Computed values

At the r²SCAN-L level, Br substituting for S (site 1 of 3) in Cu2ZnSiS4 [Pmn21] (1 in 16) shows a net magnetic moment of the simulation cell (spin only) of 1 μB and a maximum site-projected spin moment of 0.286 μB.

According to DFT-LDA, a neutral vacancy on the O sublattice (next to 4 Cr) in orthorhombic magnesium chromite (MgCr2O4) [Cmcm, No. 63] (42-atom cell) (remark: not the ground state) has a net magnetic moment of the simulation cell (spin only) of 36 μB and a maximum site-projected spin moment of 3.015 μB.

According to r²SCAN+D3(BJ)-ATM, Ti at the Mo position in wolframite-type magnesium molybdate [P2/c, No. 13] (1 in 4) has a net magnetic moment of the simulation cell (spin only) of 2 μB and a maximum site-projected spin moment of 0.766 μB.

At the r²SCAN+D3(BJ) level, Te at the Br position in orthorhombic CuLi4NBr2 [Immm, No. 71] (1 in 10) shows a net magnetic moment of the simulation cell (spin only) of 1 μB and a maximum site-projected spin moment of 0.117 μB.

At the rVV10 level, a neutral vacancy on the Nb sublattice in monoclinic NbSeBr3 [P2/c, No. 13] (40-atom cell) shows a net magnetic moment of the simulation cell (spin only) of 1 μB and a maximum site-projected spin moment of 0.315 μB.

According to r²SCAN+D3(BJ)-ATM, Zn substituting for Al (site 1 of 2) in Al2TiO5 [Cmc21] (1 in 12) (remark: doubtful: the cell isn't fully relaxed) has a net magnetic moment of the simulation cell (spin only) of 1 μB and a maximum site-projected spin moment of 0.222 μB.

At the r2SCAN meta-GGA level, a neutral Pb-on-Cu antisite in CuPbF6 [P-1] (32-atom cell) shows a net magnetic moment of the simulation cell (spin only) of 3 μB and a maximum site-projected spin moment of 0.832 μB.

At the DFT (PBEsol) level, B at the Si position in melilite-type strontium zinc silicate (1 in 8) shows a net magnetic moment of the simulation cell (spin only) of 1 μB and a maximum site-projected spin moment of 0.309 μB.

At the DFT-LDA level, a neutral vacancy on the As sublattice in a sheet of AsSe2 (30-atom cell) (remark: doubtful) shows a net magnetic moment of the simulation cell (spin only) of 0.000 μB and a maximum site-projected spin moment of 0.000 μB.

At the DFT-LDA level, a neutral vacancy on the Sb sublattice (site 5 of 5) in trigonal Ga4In2PSb5 [P3m1, No. 156] (48-atom cell) (remark: doubtful) shows a net magnetic moment of the simulation cell (spin only) of 0.000 μB and a maximum site-projected spin moment of 0.000 μB.

At the DFT-LDA level, As at the C position (site 3 of 3) in orthorhombic silver tricyanomethanide (AgC4N3) [Ima2, No. 46] (1 in 32) shows a net magnetic moment of the simulation cell (spin only) of 1 μB and a maximum site-projected spin moment of 0.434 μB.

At the r²SCAN+D3(BJ)-ATM level, a neutral vacancy on the Au sublattice in monoclinic AuRb4ICl2 [P2/m, No. 10] (32-atom cell) shows a net magnetic moment of the simulation cell (spin only) of 1 μB and a maximum site-projected spin moment of 0.017 μB.